1T-NiTe2 (11-20) in P-3m1, 5.8 Å thick
functional: r2SCAN
remark: doubtful: it includes the strain energy of another functional's geometry
surface energy: 0.60 J/m²

HfZrN2 (10-10) in R-3m, 4.6 Å thick
functional: PBE
remark: doubtful: it includes the strain energy of another functional's geometry
surface energy: 2.65 J/m²

omega-phase Zr (0001), 14.5 Å thick
functional: PET-MAD-S 1.6 (machine-learned potential)
surface energy: 2.29 J/m²
measured: Zr (α (hcp), P63/mmc): mean surface energy = 1.9 J/m²

KF in Fm-3m, (001) surface, 8.1 Å film
functional: r2SCAN
remark: doubtful: it includes the strain energy of another functional's geometry
surface energy: 0.24 J/m²

Sc2AlN3 in Cmcm, (001) surface, 8.7 Å film
functional: PBE
remark: doubtful: it includes the strain energy of another functional's geometry
surface energy: 0.93 J/m²

InAlAsSb (110) in P2221, 13.1 Å thick
functional: PET-OMat-S (machine-learned potential)
surface energy: 0.43 J/m²

Zn5S4Te (100) in I-4m2, 3.9 Å thick
functional: PBEsol
remark: doubtful: the cells may differ in a second way, such as a distortion that only some of them made, so their differences needn't come from the stated change
surface energy: 0.37 J/m²

WMoGe2Si2 in Cmmm, (010) surface, 16.2 Å film
functional: PET-OMAD-S (machine-learned potential)
surface energy: 1.88 J/m²

gamma-TiAl (110) in P4/mmm, 6.0 Å thick
functional: EAM (force field)
surface energy: 1.17 J/m²

RuNiGe2 (100) in P21, 4.7 Å thick
functional: PBEsol
surface energy: 1.64 J/m²

VO2(R), (100) slab, 6.9 Å thick
functional: PBEsol
remark: doubtful
surface energy: 0.77 J/m²

GaTaC2 (11-20) in R3m, 8.6 Å thick
functional: rev-vdW-DF2
remark: doubtful: it includes the strain energy of another functional's geometry
surface energy: 2.15 J/m²

LiMnS2 (11-20) in R-3m, 5.3 Å thick
functional: PBE
remark: not the ground state
surface energy: 0.59 J/m²

CuNbO3 in C2/m, (100) surface, 10.2 Å film
functional: rev-vdW-DF2
remark: doubtful: it includes the strain energy of another functional's geometry
surface energy: 0.52 J/m²

ZrTiO4 (010) in Pc, 14.9 Å thick
functional: MACE-MPA-0 (machine-learned potential)
surface energy: 0.88 J/m²

PdAu (11-20) in R-3m, 10.1 Å thick
functional: EAM (force field)
surface energy: 1.43 J/m²